Simulation summary

crystal	symmetry	case	theory	remark	result
reaction H2* → 2 H* on Ru(0001) precovered with 1.3 chd per nm²	-	1.59 nm² cell, chd: 1,3-cyclohexadiene	r2SCAN+rVV10//rev-vdW-DF2	not checked against measurements; the search may have missed a lower arrangement of the layer	reaction energy (each species adsorbed separately) -0.75 eV
amorphous In-Zn-O with In:Zn = 2:1	-	hydroxyl's O at interstitial H (charge +1)	LAK ΔSCF on r2SCAN geometries	a learned potential made the glass; some sites include a lasting rearrangement of the glass	scatter (1σ) of the core-level O 1s binding-energy shift (over 8 sites) 0.40 eV
wurtzite GaN with Mg on 25% of the cation sites and Ta on 12.5% of the cation sites	-	stress-free, one quasi-random Ga30Mg12Ta6N48 cell, lowest unconstrained path found for polarization reversal in 48 formula units	HSE06 on r2SCAN+rVV10 geometries	not checked against measurements	switching barrier 71.1 meV per formula unit
tungsten disilicide (WSi2)	I4/mmm	randomly distributed substitutional W on Si sites, concentration 18% on the silicon sublattice, 12.2 per 100 sites overall	PBEsol	a cell changed shape, which a film might not allow	root-mean-square displacement of the atoms from their lattice sites 0.20 Å; largest principal strain against the perfect crystal at equal volume (in any cell, uncertain by up to 2 points) 3.1 %
YRh5	P6/mmm	r2SCAN lattice parameters and atomic positions	PBEsol	-	ballistic conductance per area (across the (0001) plane) 1.15 ×10¹⁵ S/m²; ballistic conductance per area (across the (10-10) plane) 0.884 ×10¹⁵ S/m²; ballistic conductance per area (across the (11-20) plane) 0.919 ×10¹⁵ S/m²; ballistic conductance per area (across the (10-11) plane) 1.12 ×10¹⁵ S/m²
gas-phase dissociative electron attachment e⁻ + nHexNH2 → CH3CH2CH2CH2CH2CHNH2 + H⁻	-	parent molecule: hexylamine	ωB97M-V//ωB97X-D3(BJ)	not checked against measurements	thermochemical threshold energy at 0 K 3.10 eV
h-boron nitride	-	boron vacancy (V(B)), at the measured lattice, charge -2, spin 1/2, about Cs symmetry, nucleus: N with 3 B at 1.44 to 1.49 Å, 2.47 Å from the atom with the most spin, mean of 2 alike	HSE06	-	principal ¹⁴N hyperfine value (smallest in size) 7.25 MHz; principal ¹⁴N hyperfine value (middle in size) 7.29 MHz; principal ¹⁴N hyperfine value (largest in size) 11.2 MHz; core-polarization part of the isotropic ¹⁴N hyperfine coupling -1.07 MHz
isolated neutral Sn–Ta atom pair	-	lowest-energy electronic state found	scalar-relativistic r2SCAN	-	energy of the next electron configuration found above the lowest (1.1 Å apart) 0.29 eV; energy of the next electron configuration found above the lowest (1.2 Å apart) 0.26 eV; energy of the next electron configuration found above the lowest (1.5 Å apart) 0.27 eV; energy of the next electron configuration found above the lowest (1.6 Å apart) 0.08 eV; energy of the next electron configuration found above the lowest (1.8 Å apart) 0.12 eV; energy of the next electron configuration found above the lowest (2 Å apart) 0.07 eV